Simulation summary

According to mBEEF, IrCo3Ag [R3m] has a DOS within ~0.2 eV of EF of 0.845 states/eV per atom, a spin polarisation near the Fermi level of -55.46 % and a maximum site-projected spin moment of 1.992 μB.

At the HSE12s level, tetragonal Sn₂Cu₂Y [#129] shows a DOS within ~0.2 eV of EF of 0.267 states/eV per atom.

At the TM level, monoclinic WP₂ [#12] (+1.12% [010]/[100] shear strain) shows a DOS within ~0.2 eV of EF of 0.294 states/eV per atom.

According to PBEsol, monoclinic Mg₂Ge₃ [#12] has a DOS within ~0.2 eV of EF of 0.439 states/eV per atom.